First-principles data

## AlMo3 in Pm-3n, vacancy-assisted Nb migration, on the Mo sublattice, in a pair with one Mo vacancy
r²SCAN results
Bader charge of Nb in the lowest-energy configuration: 0.64 e
magnetic moment of Nb in the lowest-energy state: 0 μ_B
ΔV_rel (ground state): -1.7 Å³
shortest Nb-Mo distance in the lowest-energy state: 2.60 angstrom
shortest Nb-Al distance in the lowest-energy state: 2.73 angstrom

## NiSi2 in Fm-3m, Nb_Si defect
r²SCAN results
Nb Bader charge: 1.16 e
local magnetic moment on Nb: 0 μ_B
Ω_rel: 7.5 Å³
minimum Nb-Ni distance: 2.46 angstrom
minimum Nb-Si distance: 2.70 angstrom

## interstitial Nb in amorphous W2C, seeded in the largest open-volume sites and relaxed, site-averaged
r²SCAN results
remark: a learned potential made the glass
electrons lost by Nb at the lowest-barrier hop's transition state (Bader analysis): 1.18 e
V_Bader(Nb) at the lowest-barrier saddle point: 13.4 Å³
μ(Nb) at the saddle point, lowest-barrier hop: 0 μ_B
closest-atom distance from Nb at the transition state of the lowest-barrier diffusion hop: 2.17 angstrom

## MoN in Pnma, vacancy-assisted Nb migration, substituting for Mo, with an Mo vacancy partner, cell setting b < c < a
r²SCAN results
Bader charge of Nb in the lowest-energy configuration: 1.96 e
magnetic moment of Nb in the lowest-energy state: 0 μ_B
ΔV_rel (ground state): -3.4 Å³
shortest Nb-N distance in the lowest-energy state: 2.11 angstrom
shortest Nb-Mo distance in the lowest-energy state: 2.63 angstrom